Formula, Space group, Case, Functional, Remark, ħω_p of the lowest plasmon (most conductive polarisation or polarisation average) [eV]
Pd2BeAl, Fm-3m, "wavelength: 633, thickness: 10", "PBEsol, for the best-conducting or the mean polarisation", above a zero of ε1 at 2.88 eV that is too damped to count, 17.90
Y2Zn2In, P4/mbm, "wavelength: 300, thickness: 10", "PBE, for the best-conducting or the mean polarisation", -, 12.34
hexagonal intermetallic YHg3, P63/mmc, -, "r²SCAN, for the best-conducting or the mean polarisation", -, 11.14
AgNb3S6, P-62m, -, "r²SCAN, for the best-conducting or the mean polarisation", -, 0.91
NaPdSn, Pnma, -, "r²SCAN, for the best-conducting or the mean polarisation", -, 10.86
hexagonal Ba3N (barium nitride), P63/mcm, -, "r²SCAN+D3, for the best-conducting or the mean polarisation", -, 1.94
hexagonal intermetallic MgCuIn, P63/mmc, "wavelength: 250, thickness: 10", "PBEsol, for the best-conducting or the mean polarisation", -, 11.92
cubic intermetallic Pt4CuAl7, P-43m, -, "r²SCAN, for the best-conducting or the mean polarisation", -, 17.33
tetragonal KNi2As2 (potassium nickel arsenide), I4/mmm, "wavelength: 633, thickness: 10", "PBEsol, for the best-conducting or the mean polarisation", above a zero of ε1 at 1.50 eV that is too damped to count, 14.60
tetragonal intermetallic SrTl2Pb, P4/mmm, -, "r²SCAN, for the best-conducting or the mean polarisation", -, 10.62
tetragonal ReO2F, P4/mmm, -, "r²SCAN+rVV10, for the best-conducting or the mean polarisation", -, 3.38
tetragonal NaMgPd2Sb2 (sodium magnesium palladium antimonide), P-4m2, -, "r²SCAN, for the best-conducting or the mean polarisation", -, 2.46